Cs<sub>2</sub>SeF<sub>2</sub>Br<sub>3</sub>Cl (No. 42) by r2SCAN+D3(BJ)-ATM → effective mass of electrons 0.67 mₑ
LaY<sub>2</sub>LuO<sub>6</sub> (No. 156) by WC (remark: doubtful) → effective mass of electrons 1.59 mₑ
Ba<sub>4</sub>Tl<sub>3</sub>InBi<sub>2</sub>As<sub>2</sub> (No. 8) by SOGGA (remark: doubtful) → effective mass of electrons 0.41 mₑ
ZnN<sub>6</sub> (No. 5) by r2SCAN (remark: doubtful) → effective mass of electrons 1.44 mₑ
NaPt<sub>2</sub>S<sub>3</sub> (No. 166) by r2SCAN+SOC → effective mass of electrons 0.45 mₑ
Tl<sub>2</sub>Ga<sub>2</sub>S<sub>3</sub>Te (No. 156) by r2SCAN+D3(BJ) → effective mass of electrons 0.16 mₑ
LiTaNb<sub>2</sub>O<sub>8</sub> (No. 8) by r2SCAN+D3(BJ)-ATM (remark: doubtful) → effective mass of electrons 1.47 mₑ
Pb<sub>2</sub>HfZrO<sub>6</sub> (No. 146) by PBEsol → effective mass of electrons 0.97 mₑ
AgSO<sub>3</sub> (No. 11) by LDA → effective mass of electrons 0.91 mₑ
Cd<sub>3</sub>Zn<sub>3</sub>SeTe<sub>5</sub> (No. 156) by LDA (remark: doubtful: the gap is so narrow that the bands may be inverted) → effective mass of electrons 0.05 mₑ
ZnHfO<sub>3</sub> (No. 161) by r2SCAN+D3(BJ) → effective mass of electrons 0.41 mₑ
Cd<sub>4</sub>ZnS<sub>2</sub>Te<sub>3</sub> (No. 160) by r2SCAN → effective mass of electrons 0.11 mₑ
La<sub>4</sub>Se<sub>3</sub>S<sub>3</sub> (No. 26) by N12 → effective mass of electrons 0.54 mₑ
BaBi<sub>2</sub>O<sub>6</sub> (No. 162) by PBEsol → effective mass of electrons 0.44 mₑ
La2PtO2 (I4/mmm) by MS2 (remark: doubtful) → effective mass of electrons 0.38 mₑ
CsAgCdSe<sub>2</sub> (No. 67) by PBEsol → effective mass of electrons 0.24 mₑ